Calculated properties

Compound, Space group, Case, Theory, Remark, Result, experimental value
HfTiSSe3, C2/m, "sheet, 2 layers", rVV10, -, cleaving energy 0.42 J/m^2, -
Cd2MgS3, -, "(10-10) thin film, thickness ≈ 10 Å, indexed as {211} in the underlying cubic cell, Hg substituted for the outermost Cd", HSE06, -, electron affinity (EA) 4.65 eV, -
NaFeO2, Pc, "Cl substituting for O (site 2 of 2), 1 in 16", r2SCAN, -, substitution energy E_sub 1.90 eV, -
Cu3Sr, #12, "barium-on-strontium substitution (20-fold site), 1 out of 9", HSE06, -, N(E) within ~0.4 eV of E_F 0.367 states/eV per atom, -
Cd3BeS2Te2, #160, "neutral beryllium vacancy, supercell of 32 atoms", r2SCAN, "doubtful: the moment doesn't fit the electron count, so bands are partly filled on this k-mesh", total spin magnetic moment of the cell 1.556 μ_B; maximum local spin moment 0.257 μ_B, -
MgCs2I4, #139, "(100) slab, slab thickness = 11.6 Å", r2SCAN, -, computed minimum vertical band gap 3.540 eV, -
Al4ScY5, #123, -, PET-MAD-S 1.6 (machine-learned potential), -, lowest zone-centre optic mode frequency (negative when imaginary) 60.82 1/cm, -
Al6GaZn5Hf4, #69, intermediate defect pair, r²SCAN+SOC, doubtful: it includes the strain energy of another functional's geometry, energy of the pair relative to the two isolated defects 0.006 eV, -
tetragonal InAgSe2, -, "phosphorus-on-indium substitution, 1 out of 10", PBEsol, -, substitution energy E_sub 2.45 eV, -
Fe2Si, #164, -, PBEsol, -, unit cell dimension a 3.883 angstrom; c 4.776 angstrom; D_calc 7.443 g/cm³; average nearest-neighbour interatomic distance 2.358 angstrom; average distance between Fe and its 8 nearest neighbours 2.385 angstrom, "a = 4.05, c = 5.09 Å (hexagonal); Fe2Si (phase not stated): density = 7 g/cm³"
NiPd4Mg5, #123, "(101) slab, slab thickness = 11.8 Å", PBEsol, doubtful, work function φ 3.82 eV, -
AlNi2Nb, #194, "zinc-on-aluminum substitution, 1 out of 8", HSE06, "doubtful: the average over energy may be far from the value at the Fermi level itself, and can even change the other way", N(E) within ~0.4 eV of E_F 0.335 states/eV per atom, -
α-Ta, -, "substitutional yttrium atom, 3.12% Y-doped", HSE06, -, N(E) within ~0.4 eV of E_F 1.073 states/eV per atom, -
V3Ti2Si4, #14, "(010) slab, slab thickness = 9.6 Å", r2SCAN, -, N(E) within ~0.2 eV of E_F 0.629 states/eV per atom, -
Pd10Au2InBi3, Pmmm, -, MGGAC, doubtful, N(E) within ~0.4 eV of E_F 0.523 states/eV per atom, -
α-V2O5, Pmmn, "(100) surface, 5.3 Å film", LDA, doubtful: it includes the strain energy of another functional's geometry, surface energy σ 0.54 J/m^2, -
CuNiYLa, #38, "(010) slab, slab thickness = 7.5 Å", LDA, -, work function φ 3.25 eV, -
CdHg6SeTe6, Imm2, "neutral Cd-on-Te antisite (site 1 of 3), 28-atom cell", HSE06, -, computed electronic gap between occupied and empty levels 0.000 eV, -
ZrBaF6, #67, "(110) slab, slab thickness = 12.6 Å", HSE03, -, computed band-gap energy 8.25 eV, -
Li3Cu4, #12, -, r2SCAN, -, average volume per atom 12.2 Å³ per atom, -
AlIn3P3As, #8, "neutral indium vacancy (site 2 of 2), supercell of 32 atoms", HSE06, -, computed electronic gap between occupied and empty levels 0.000 eV, -
NiCuSn2, Pmma, "neutral Ni vacancy, 32-atom cell, from the pure elements", r²SCAN+rVV10, -, E_form 0.37 eV, -
MnB, #63, "rhenium-on-manganese substitution, 1 out of 12", r2SCAN, -, N(E) within ~0.4 eV of E_F 0.366 states/eV per atom; spin polarisation near the Fermi level 14.86 %; total spin magnetic moment of the cell 24.99 μ_B; maximum local spin moment 2.446 μ_B, -
RbHS, Cmcm, "neutral Rb vacancy, 24-atom cell", MS0, -, computed largest gap near E_F 3.814 eV; computed electronic gap between occupied and empty levels 0.000 eV, -
half-Heusler BiNiSc, #216, "(110) slab, slab thickness = 8.7 Å", HSE06, -, IP 3.80 eV, -
MgSiO3 post-perovskite, Cmcm, "As substituting for Mg, 1 in 6", r2SCAN, -, total spin magnetic moment of the cell 1 μ_B; maximum local spin moment 0.272 μ_B, -
CuPd3Fe, #63, -, PBEsol+DMFT, -, largest persistent d-electron local moment in the paramagnet 2.943 μ_B; largest unscreened (instantaneous) d-shell local moment 3.056 μ_B, -
Mg3SiTe, #221, -, PBEsol, -, highest Γ-point phonon frequency of the simulation cell 469.9 1/cm, -
Ga2Ta4N, #55, -, PBEsol, without LO-TO splitting, maximum zone-center phonon frequency (no LO-TO splitting) 591 1/cm, -
CoRuTa, #194, "(10-10) slab, slab thickness = 7.3 Å", r2SCAN, -, computed band-gap energy 0.00 eV, -
SnNiPd, #11, "(100) slab, slab thickness = 7.7 Å", LDA, -, N(E) within ~0.2 eV of E_F 0.634 states/eV per atom, -
Ag2Rb2GeS4, #15, "arsenic-on-sulfur substitution (site 2 of 2), 1 out of 16", LDA, -, computed largest gap near E_F 1.007 eV; computed electronic gap between occupied and empty levels 0.291 eV, -